First-principles data

Crystal & Case & Functional & Remark & Result \\
\hline
wurtzite GaN & substitutional palladium on the gallium site (PdGa), with the pure elements as reservoirs & HSE06 & a hybrid suits this metal reservoir poorly; not checked against measurements & formation energy with the Fermi level at midgap 5.21 eV; thermodynamically stable charge state at E$_F$ = E$_{VBM}$ + E$_g$/2 0.00 e; ΔE$_f$(q = +2) with the Fermi energy at the VBM 4.65 eV; ΔE$_f$(q = +1) with the Fermi energy at the VBM 4.69 eV; ΔE$_f$(q = 0) with the Fermi energy at the VBM 5.21 eV; ΔE$_f$(q = -1) with the Fermi energy at the VBM 7.28 eV \\
aqueous [Ti(C6H5O2)(OH)(H2O)4]²⁺ & octahedral, singlet, ligand bound by 1 phenolic O, protonated at phenolic O; ligand, in any protonation state: catecholate & ωB97M-V/SMD//B3LYP-D4 with 12 explicit outer waters & - & sum of IAO charges on the outer-shell water molecules 0.69 e \\